PBE0-D3(BJ)//ωB97X-D3(BJ) predicts that the gas-phase ion-pair dissociation e⁻ + SnClBr3 → SnClBr2⁺ + Br⁻ + e⁻ (remark: not checked against measurements) has a 0 K thermochemical threshold energy of 8.06 eV.
transition-state theory on r2SCAN+rVV10 with PBEsol's prefactor gives a single Ru atom adsorbed on Rh(111) (remark: this method missed its lab check on barriers; functionals disagree on its spin; the slab's magnetism may be an artefact; only a scale, as the barrier is under 3 kT) a rate constant k_hop(400 °C) per path, easiest direction of 2.4e+11 s⁻¹.
r2SCAN on r2SCAN+rVV10 geometries gives a Hf atom (in C6H18HfN3; bonded to 3 N, and to 2 N of the surface) of the adsorbed product of the step Hf(NMe2)4 → Hf(NMe2)3* + NMe2* on clean GaN(10-10) surface (1.01 nm⁻² coverage) (remark: the product may have lower forms) a ground-state Bader charge of Hf of 2.35 e, a Bader atomic charge q(Hf) in the core-hole final state, hole charge counted of 2.29 e and a Bader electrons gained by the adsorbate upon core-hole creation (overestimates the charge transfer) of 0.52.
DD-PBE0 on HSE06 geometries gives Sc on Si's site in α-quartz SiO2 [P3221] (charge 0, spin 1/2, about C1 symmetry, nucleus: Si with 4 O at 1.60 to 1.63 Å, 3.47 Å from the atom with the most spin) (remark: HSE06, which gave the structure, may spread the hole too far; the isotropic part lacks core polarization) a ²⁹Si a_iso of 2.56 MHz and a ²⁹Si dipolar hyperfine coupling T (A∥ = a_iso + 2T) of -0.41 MHz.